gaseous CuCp(PEt3)
functional: PBE0-D3(BJ)
Cu-C distance (centre to ligand): 2.196 Å
Cu-P distance (centre to ligand): 2.114 Å
intrinsic atomic orbital charge on the central Cu: 0.68 e
Bader charge on the central Cu: 0.34 e

transition state of the gas-phase silylation Cu(P(CH3)3)Cp + SiH4 → Cu(P(CH3)3)(SiH3) + CpH, along the singlet reaction coordinate
functional: ωB97X-D3(BJ)
Cu-C distance (breaking bond): 2.14 Å
Cu-C Mayer bond order (breaking bond): 0.79
H-Si distance (breaking bond): 2.04 Å
H-Si Mayer bond order (breaking bond): 0.26
Cu-Si distance (forming bond): 2.33 Å
Cu-Si Mayer bond order (forming bond): 0.67